First-principles data

We ran r2SCAN on As on Si sites at the (211) twin boundary in C11b MoSi2 (Si substitutional site, 2.5 Å off the boundary plane, 1 solute/0.85 nm²) (remark: not checked against measurements) and found that its energy of the segregated solute minus that of the solute on a substitutional site in bulk MoSi2 is -0.12 eV.